DFT results

| Crystal | System | Theory | Remark | Axial hyperfine parameter b of ⁹¹Zr (defined by A∥ = a + 2b) [MHz] |
|---|---|---|---|---|
| m-ZrO2 | Ga(Zr)-Nb(Zr) pair, charge -1, spin 1/2, about C1 symmetry, nucleus: Zr with 7 O at 2.06 to 2.27 Å, 3.43 Å from the atom with the most spin | r2SCAN on HSE06 geometries | hardly checked against measurements for such a metal; the isotropic part lacks core polarization; in a test radical the isotropic part was over 25% off the all-electron value | 0.61 |